r²SCAN run on LiUNbO₆ [P2₁/c, #14] finished: density = 5.89 g/cm³, energy above competing phases = -14 meV/atom, cohesive energy = 6.40 eV/atom
r²SCAN+rVV10 run on RbNi₂S₃ [R3̄m, #166] finished: density = 3.98 g/cm³, energy above competing phases = 20 meV/atom, cohesive energy = 4.07 eV/atom
r²SCAN run on Ni₅Sb [C2/m, #12] finished: density = 9.68 g/cm³, energy above competing phases = 62 meV/atom, cohesive energy = 4.32 eV/atom, states at Fermi level = 1.03 per eV per atom
r²SCAN run on Ru₆B₈P [Cm, #8] finished: density = 8.08 g/cm³, cohesive energy = 6.32 eV/atom, states at Fermi level = 0.34 per eV per atom
GGA-PBE run on K₂CuNbSe₄ [Fddd, #70] finished: density = 3.76 g/cm³, cohesive energy = 3.80 eV/atom
r²SCAN+rVV10 run on TlHg₂SbTe₄ [R3̄m, #166] finished: density = 7.47 g/cm³, energy above competing phases = 37 meV/atom, cohesive energy = 2.25 eV/atom
r²SCAN run on Sr3MoO6 [R-3] finished: density = 5.08 g/cm³, energy above competing phases = 33 meV/atom, cohesive energy = 5.65 eV/atom
r²SCAN run on YbScAs [P6̄2m, #189], nonmagnetic calculation finished: density = 7.36 g/cm³, cohesive energy = 4.02 eV/atom, states at Fermi level = 1.122 per eV per atom
r²SCAN run on Li₃Ta₂S₄Cl [R3̄m, #166] finished: density = 5.77 g/cm³, cohesive energy = 4.91 eV/atom
rev-vdW-DF2 run on NdBiO₂Br₂ [P4mm, #99] finished: density = 7.31 g/cm³, energy above competing phases = 5 meV/atom
r²SCAN run on KNaNi₂H₆ [P6₃/mmc, #194] finished: density = 3.22 g/cm³, energy above competing phases = 63 meV/atom, cohesive energy = 2.70 eV/atom, states at Fermi level = 0.06 per eV per atom
r²SCAN+U+rVV10 run on CrCl [Cmcm, #63] finished: density = 3.51 g/cm³, energy above competing phases = 468 meV/atom